Simulation summary

DFT (PBEsol) gives antiperovskite Mn3GaC (Pm-3m) a formation energy per atom of -0.13 eV/atom.
r2SCAN+rVV10 predicts that a (211)-oriented surface of Si1 Tc2 W1 (Fm-3m, no. 225) has a surface energy per unit area of 3.32 J/m^2.